Calculated properties

When the Fe_i defect in B3 aluminum antimonide (neutral, 2 unpaired electrons) is calculated with r2SCAN meta-GGA, the direction-independent on-site spring constant k of iron is 2.0 eV/Å².

When the removal of one surface atom as WO2Cl2(g) on initially clean monoclinic WO3(001) with 1.8 O per nm² each replaced by 2 Cl (1.08 nm² cell) is calculated with HSE06//r2SCAN+rVV10 (remark: not checked against measurements; an upper bound), the energy of removal at the most favourable site found, using surface ligands where any are needed is 2.03 eV.